First-principles data

formula, space group, system, method, remark, result
LiTiTe2, P-3m1, -, r²SCAN, -, electronic density of states N(EF) with SO coupling 0.32 per eV per atom
AuPSr2, P21/m, -, r2SCAN+rVV10, -, root-mean-square displacement of Sr along one axis at 298 K 0.103 angstrom; root-mean-square displacement of Au along one axis at 298 K 0.117 angstrom; root-mean-square displacement of P along one axis at 298 K 0.106 angstrom
In3Ru, P42/mnm, mobile holes (h⁺), HSE06 with spin–orbit coupling, -, (S²σ/τ)_max at room temperature subject to abs(S) ≥ 100 μV/K 9.1 ×10¹⁰ W/(m K² s); (S²σ/τ)_max at T = 600 K subject to abs(S) ≥ 100 μV/K 30 ×10¹⁰ W/(m K² s)
CaAs3, P-1, electrons, r2SCAN with spin–orbit coupling, "The undoped crystal's own electrons and holes change the coefficient by 10 μV/K or more up to 10¹⁹ per cm³ at 300 K, up to 10²⁰ at 600 K and up to 10²⁰ at 900 K, and the second set's often at heavier doping and lower temperature too. Those values, of which some even have their sign reversed, hang on the overlap, and on giving electrons and holes the same relaxation time. r2SCAN can close a real gap", thermopower S with 1e+18 carriers/cm³ at 900 K -21 uV/K; thermopower S with 1e+19 carriers/cm³ at 900 K -31 uV/K; thermopower S with 1e+20 carriers/cm³ at 900 K -104 uV/K